Simulation summary

Crystal, Space group, Theory, Result
Cs2TiW3O12, R-3m, hybrid DFT (HSE06), net spin moment 0.0 μB/atom
Li4TeO5, I4/m, hybrid DFT (HSE06), calculated smallest direct gap 5.16 eV; density 4.17 g cm⁻³
KTlCN2, Cm, hybrid DFT (HSE06), calculated smallest direct gap 3.22 eV
B3N3H2, Pm, HSE06+D3, net spin moment 0.0 μB/atom